With HSE06, we obtain for Na₄CoTeO₆ in P2/c a theoretical VBM–CBM gap of 3.4 eV.
With HSE06, we obtain for MgAl₂Te₃Se in P1 a theoretical VBM–CBM gap of 2.9 eV.
Calculations on C₁₃H₁₂CuN₂O₈ in P1̄ with HSE06 yield a theoretical VBM–CBM gap of 3.9 eV.
Calculations on WPt₂ in Cmcm with r2SCAN yield a theoretical VBM–CBM gap of 0.0 eV.
With HSE06, we obtain for Zr₂Ni₂InSb in I4̄2d a theoretical VBM–CBM gap of 0.6 eV.
Calculations on Pb2InGaS5 in Cmc21 with r2SCAN yield a theoretical VBM–CBM gap of 1.7 eV.
Calculations on AgIn₂Bi in R3m with HSE06 yield a theoretical VBM–CBM gap of 0.0 eV.
Calculations on Mn2Pd3Sb in P-3m1 with r2SCAN yield a theoretical VBM–CBM gap of 0.0 eV.